LAK on r2SCAN geometries predicts that an O atom (bonded to 2 In, 1 Ga and 1 Zn; 3.70 Å from the defect) at interstitial H (charge +1; as a hydroxyl; nearest metals Ga at 2.4 Å, In at 2.6 Å, Ga at 2.7 Å, Ga at 2.7 Å and In at 3.2 Å) in a-InGaZnO (In:Ga:Zn = 3:2:1) (remark: such values missed their lab check; a learned potential made the glass; the sign means little, as η is near 1) has a quadrupole coupling C_Q of ¹⁷O of -2.35 MHz.
LAK on r2SCAN geometries gives an O atom (bonded to 3 Ga; 3.62 Å from the defect) at an O vacancy holding one H (charge -1; as H on metal; the missing O was bonded to 1 In and 2 Ga; nearest metals Ga at 1.7 Å, In at 1.9 Å, Ga at 2.1 Å, Ga at 3.1 Å and Ga at 3.6 Å) in a-InGaO (In:Ga = 1:5) (remark: such values missed their lab check; a learned potential made the glass; metals trap two of the electrons, and in HSE06 such forms are almost never as stable as charge +1; the sign means little, as η is near 1) a quadrupole coupling C_Q of ¹⁷O of -5.07 MHz.
LAK on r2SCAN geometries predicts that an O atom (bonded to 3 Ga; 2.21 Å from the defect) at an O vacancy with one H 3.7 Å away (charge -1; as H on metal; the missing O was bonded to 1 In, 1 Ga and 2 Zn; the metals nearest to the vacant site are Ga at 1.2 Å, Ga at 1.7 Å, Ga at 2.8 Å, Zn at 3.0 Å and In at 3.3 Å) in InGaZnO₄ quenched into the amorphous state at 3 K ps⁻¹ (remark: such values missed their lab check; a learned potential made the glass; it may ionize in a larger cell; metals trap two of the electrons, and in HSE06 such forms are almost never as stable as charge +1) has a quadrupole coupling C_Q of ¹⁷O of 5.40 MHz.
LAK on r2SCAN geometries gives an O atom (bonded to 1 In and 2 Ga; to 1 In and 3 Ga without the defect; 1.51 Å from the defect) at an O vacancy (charge +2; the missing O was bonded to 1 In and 2 Ga; nearest metals Ga at 1.8 Å, Ga at 2.3 Å, In at 2.5 Å, In at 3.1 Å and In at 3.4 Å) in amorphous In-Ga oxide (In:Ga = 1:1) (remark: such values missed their lab check; a learned potential made the glass) a quadrupole coupling C_Q of ¹⁷O of 3.73 MHz.
LAK on r2SCAN geometries predicts that an O atom (neighbours In at 2.01 Å (which has 5 O), In at 2.08 Å (6 O); 3.85 Å from the defect) at an O vacancy (charge +2; the missing O was bonded to 2 In and 1 Ga; nearest metals Ga at 1.3 Å, In at 2.4 Å, In at 2.5 Å, Zn at 2.9 Å and In at 3.3 Å) in a-InGaZnO (In:Ga:Zn = 10:1:1) (remark: such values missed their lab check; a learned potential made the glass; includes a lasting rearrangement of the glass) has a quadrupole coupling C_Q of ¹⁷O of -4.99 MHz and a field-gradient asymmetry η of 0.82.
HSE06 on r2SCAN geometries predicts that an O atom (bonded to 2 In and 1 Zn; to 2 In, 1 Ga and 1 Zn without the defect; 2.67 Å from the defect) at an O vacancy holding two H (charge +2; as one H on metal and a hydroxyl; the missing O was bonded to 2 In and 1 Ga; nearest metals Ga at 1.7 Å, In at 2.3 Å, In at 2.9 Å, In at 3.3 Å and Zn at 3.4 Å) in a-InGaZnO (In:Ga:Zn = 3:1:1) (remark: such values missed their lab check; a learned potential made the glass; includes a lasting rearrangement of the glass) has a quadrupole coupling C_Q of ¹⁷O of 4.09 MHz.
r²SCAN gives an O atom (bonded to 2 In and 1 Zn at 1.94 to 2.08 Å) in a-InZnO (In:Zn = 5:1) (pristine structure from quench run 3) (remark: such values missed their lab check; a learned potential made the glass) a quadrupole coupling C_Q of ¹⁷O of 3.99 MHz and a field-gradient asymmetry η of 0.19.
r²SCAN predicts that an O atom (bonded to 2 Ga and 1 Zn; 2.01 Å from the defect) at interstitial H (charge +1; as a hydroxyl; nearest metals Zn at 2.3 Å, Ga at 2.6 Å, In at 2.6 Å, In at 2.7 Å and Ga at 2.9 Å) in a-InGaZnO (In:Ga:Zn = 2:3:1) (remark: such values missed their lab check; a learned potential made the glass) has a quadrupole coupling C_Q of ¹⁷O of -4.69 MHz and a field-gradient asymmetry η of 0.89.
r²SCAN predicts that an O atom (bonded to 1 Ga and 2 Zn; 2.98 Å from the defect) at interstitial H (charge -1; as H on metal; nearest metals Ga at 1.6 Å, Zn at 1.8 Å, Zn at 3.0 Å, Ga at 3.4 Å and Ga at 3.4 Å) in a-GaZnO (Ga:Zn = 2:1) (remark: such values missed their lab check; a learned potential made the glass; usually not the lowest form at this charge) has a quadrupole coupling C_Q of ¹⁷O of 5.34 MHz and a field-gradient asymmetry η of 0.47.
LAK on r2SCAN geometries predicts that an O atom (bonded to 4 In; 3.00 Å from the defect) at interstitial H (charge +1; as a hydroxyl; nearest metals In at 2.6 Å, Zn at 2.6 Å, In at 2.6 Å, In at 2.7 Å and In at 3.2 Å) in a-InZnO (In:Zn = 1:1) (remark: such values missed their lab check; a learned potential made the glass) has a quadrupole coupling C_Q of ¹⁷O of 1.34 MHz.
r²SCAN gives an O atom (bonded to 2 In, 1 Ga and 1 Zn; 2.97 Å from the defect) at an O vacancy (charge 0; the missing O was bonded to 1 In, 1 Ga and 2 Zn; nearest metals Zn at 1.8 Å, In at 1.9 Å, Zn at 1.9 Å, Ga at 2.5 Å and Zn at 3.4 Å) in amorphous In-Ga-Zn oxide (In:Ga:Zn = 1:1:2) (remark: such values missed their lab check; a learned potential made the glass) a quadrupole coupling C_Q of ¹⁷O of 3.47 MHz and a field-gradient asymmetry η of 0.40.
r²SCAN gives an O atom (bonded to 2 Ga and 1 Zn; 2.66 Å from the defect) at an O vacancy holding one H (charge +1; as H on metal; the missing O was bonded to 3 Ga; nearest metals Ga at 1.9 Å, Ga at 2.0 Å, Ga at 2.3 Å, Ga at 3.4 Å and Ga at 3.4 Å) in a-GaZnO (Ga:Zn = 5:1) (remark: such values missed their lab check; a learned potential made the glass) a quadrupole coupling C_Q of ¹⁷O of 5.73 MHz and a field-gradient asymmetry η of 0.45.